First-principles data

Calculations on the reaction Ti(CH3)Cl3* + Al* → Ti(CH3)Cl2* + AlCl* on Al-terminated γ-TiAl(110) precovered with 17.5 Al per nm² (1.37 nm² cell) with harmonic transition-state theory on rev-vdW-DF2 (remark: this method missed its lab check on clean surfaces' barriers; only an estimate, as no saddle converged; may be too fast, as any rise to the separated fragments isn't counted) yield a log10 of the forward rate constant in s⁻¹ (200 °C, per site at unit coverages) of 12.9, a log10 of the forward rate constant in s⁻¹ (300 °C, per site at unit coverages) of 12.8 and a log10 of the forward rate constant in s⁻¹ (400 °C, per site at unit coverages) of 12.7.

With DFT-PBEsol, we obtain for the band of the Si-Ge stretch of GeH3 bonded to Si (mixed with the motion of the slab's own bonds; 2 modes per cell) at the reacting site after the step Ge2H6(g) → GeH3* + GeH3* (at an adatom and the nearest rest atom (bare Si and bare Si)) on clean Si(111)-2×2 with adatoms (1.5 nm² cell) (remark: the product may have lower forms; less sure, as it couples to atoms that were held) a harmonic wavenumber (intensity-weighted mean) of 427 cm-1.

With PBEsol + harmonic transition-state theory on rescaled r2SCAN geometries and vibrations, we obtain for S migration by the interstitial mechanism in Mo2C in Pbcn (at rest S takes a site of C and pushes that atom out, in the fastest direction, along [001], under 1 bar of S2, as if the solution stayed dilute and no compound formed) (remark: not checked against measurements; the lowest interstitial has a host atom off its site, which may take a high barrier to reach; in the undisturbed crystal it would dissolve less, bind to vacancies more strongly and perhaps move faster; one saddle of the network is mostly a move of host atoms, with an assumed prefactor; reaching this path from the most stable site may cost more) a log10 of the permeability in atoms/(m s) (100 °C) of -27.7, a log10 of the permeability in atoms/(m s) (400 °C) of -7.7 and a log10 of the permeability in atoms/(m s) (800 °C) of 1.5.

With rev-vdW-DF2, we obtain for CH3 adsorbed on Co/Si-terminated CoSi(100) precovered with 13.7 Si per nm² (1.17 nm² cell) a shortest bond from adsorbate C to surface Si of 1.89 Å and a C-H bond length within the adsorbate of 1.10 Å.

With DFT (r2SCAN), we obtain for an O atom (bonded to 2 In and 1 Ga at 1.91 to 2.11 Å) in amorphous In-Ga oxide (In:Ga = 1:1) (defect-free, quenched sample 5) (remark: such values missed their lab check; a learned potential made the glass; the sign means little, as η is near 1) a quadrupole coupling C_Q of ¹⁷O of 4.15 MHz and a field-gradient asymmetry η of 0.95.

Calculations on the reaction cyclo[C(CCH2)CHCHCHCH]* → cyclo[C(CCH2)CCHCHCH]* + H* on Co/Si-terminated CoSi2(110) with r2SCAN+rVV10//rev-vdW-DF2 (remark: not checked against measurements) yield a reaction energy (each species adsorbed separately) of -0.12 eV.

Calculations on the reaction CH3C(O)CC(CH3)O* → CH3CCC(CH3)O* + O* on Al/Rh-terminated RhAl(110) precovered with 5.9 O per nm² (1.01 nm² cell) with RPBE//rev-vdW-DF2 (remark: the surface itself rearranges) yield an activation barrier from the adsorbed reactant of 1.00 eV, a reverse activation barrier from the separately adsorbed products of 1.08 eV and an energy of the transition state less that on the clean surface, both relative to the gas of 0.04 eV.

Calculations on CH<sub>3</sub>CH* → CH<sub>2</sub>CH* + H* on Si/Ti-terminated Ti<sub>5</sub>Si<sub>3</sub>(0001) with RPBE//rev-vdW-DF2 (remark: not checked against measurements; the program warned about an electronic state) yield a reaction energy (each species adsorbed separately) of -0.81 eV.